* P/Pd(111), phosphorus in the energetically favored site, area density 1.7 nm⁻²: rev-vdW-DF2 lowest of the three P normal-mode frequencies in a rigid host 247 cm^-1, vibrational wavenumber of P in the frozen host (intermediate mode of three) 250 cm^-1, wavenumber ν̃ of the highest of three localised phosphorus vibrations in a static lattice 348 cm^-1
* Ag at the symmetric (10-13)[1-210] tilt GB in Ru (hcp), dopant on Ru site, 2.25 dopant atoms/nm²: r²SCAN shortest Ag–Ru interatomic distance 2.70 Å, net atomic charge of the Ag solute from Bader analysis -0.09 e, increase in normal expansion over the pure, solute-free grain boundary 0.06 Å
* fcc Rh Σ3(111)[1-10] symmetric tilt GB (coherent twin) with W solute, dopant on Rh site, 5.33 dopant atoms/nm²: PBEsol + Landauer transport (remark: the same calculation in r2SCAN missed its lab check on pure metals' clean boundaries; may not be converged) solute-induced increase in specific grain boundary resistance 0.248 fΩ m², AR 0.326 fΩ m², mean electron reflection probability 41.8 %, G/A (Landauer) 1.282 ×10¹⁵ S/m²
* vapor-phase ligand metathesis of TaCl5 with Ga(CH3)3 giving Ta(CH3)Cl4 and Ga(CH3)2Cl: ωB97M-V//ωB97X-D3(BJ) (remark: not checked against measurements) TS enthalpy at 298 K relative to separated reactants (singlet pathway, step 1 of 2) -21.3 kJ/mol
* InAs (indium(III) arsenide) (space group #216), isotropic in-plane tensile strain, (111) orientation, out-of-plane lattice spacing optimized: r²SCAN (remark: not checked against measurements) theoretical biaxial strength at the first true-stress peak 10.1 GPa, engineering strain at the ideal biaxial strength 20 %, ideal biaxial strength normalised to the biaxial modulus (σ_max/M) 0.083
* the reaction SiCl2I2* → SiCl2I* + I* on Ni/Si-terminated NiSi(010) (axes b < a < c): RPBE//rev-vdW-DF2 (remark: the reactant is unbound in this method, so this means little) E_a from the adsorbed reactant 0.23 eV
* near-interface dangling-bond defect on a Si atom bonded to three O atoms, in SiO2 on (001) silicon (model 2), 2.6 Å into the amorphous SiO2 from interface 1, total charge 0, reaction: Si• + H2O → Si-OH + H: HISS (remark: one path at one site in one model; the bonds that change differ from those named; the products have a lower arrangement; not checked against measurements) activation energy for the reverse reaction, E_a,r 1.22 eV
* Co (cobalt) (space group #194), [0001] tensile test at a constant confining pressure of 8 GPa, other stresses relaxed, stress and strain measured from the hydrostatically compressed state: PBEsol (remark: past the first instability in PBEsol) true stress in tension at 27.5% strain 48.4 GPa, true stress in tension at 30% strain 48.3 GPa, true stress in tension at 32.5% strain 48.2 GPa, true stress in tension at 35% strain 47.8 GPa, true stress in tension at 37.5% strain 47.2 GPa